Calculated properties

1. ScCo4Al (space group F-43m, #216): r2SCAN meta-GGA ε2 at 3 eV excluding the intraband (Drude) term 14, ε2 at 5 eV excluding the intraband (Drude) term 9.8
2. C10H6CaN4O4 (space group I41/amd, #141): r2SCAN+rVV10 electron eff. mass (ab plane) 3.5 mₑ, me*[001] 11 mₑ
3. Tb5V2O12 (space group P-1, #2): r2SCAN+U formation energy from the elements -3.5 eV/atom
4. NpOS (space group P4/nmm, #129): r2SCAN meta-GGA S NQCC (absolute value) 5.79 MHz, frequency of the uppermost S NQR line 2.90 MHz
5. Pt3Bi4Te2 (space group P31m): r2SCAN+rVV10 g(EF) 0.38 per eV per atom
6. Tl2Zn3TcF12 (space group R-3m, #166): r2SCAN meta-GGA local magnetic moment on Tc 1.73 μ_B
7. antimony trichloride (space group Pnma, #62): r2SCAN+rVV10 shifted to the HSE06 gap refractive index extrapolated to infinite wavelength 2.01, ion-clamped dielectric constant 4.02, refractive index at 589 nm 2.07, birefringence Δn at long wavelengths 0.109, birefringence at 589 nm 0.128, Abbe number Vd 21
8. CaZr2Rh3 (space group P4/mmm, #123): r2SCAN meta-GGA bare conduction-electron plasma energy Ep 4.28 eV, minimum Drude plasma frequency over polarization directions 3.82 eV, lowest volume plasmon energy Ep 11.11 eV, negative of the ratio of the real to the imaginary part of the permittivity at 633 nm 0.04, absorptance averaged over the solar spectrum in the opaque limit 44 %, visible light transmittance of a 10 nm film 39 %
9. lithium hexafluorovanadate(III) (space group C2/c, #15): HSE06 hybrid DFT calculated bandgap energy 3.6 eV
10. RuGa6 (space group Cmcm, #63): r2SCAN meta-GGA bare conduction-electron plasma energy Ep 3.22 eV, minimum Drude plasma frequency over polarization directions 2.45 eV, lowest volume plasmon energy Ep 14.98 eV, absorptance averaged over the solar spectrum in the opaque limit 38 %, visible light transmittance of a 10 nm film 11 %, hyperbolic bandwidth 0.00 eV
11. MgZrAu4 (space group Cmmm, #65): r2SCAN meta-GGA ε2 at 0.5 eV excluding the intraband (Drude) term 36, ε2 at 0.75 eV excluding the intraband (Drude) term 24, ε2 at 1 eV excluding the intraband (Drude) term 12, ε2 at 1.25 eV excluding the intraband (Drude) term 12, ε2 at 1.5 eV excluding the intraband (Drude) term 13, ε2 at 2 eV excluding the intraband (Drude) term 16
12. ScTlPo2 (space group R-3m, #166): r2SCAN+rVV10 interband absorption onset energy 1.31 eV, absorptance averaged over the solar spectrum in the opaque limit 59 %, visible light transmittance of a 10 nm film 29 %, hyperbolic bandwidth 0.00 eV, average interband ε₂ between 800 and 2500 nm 0.92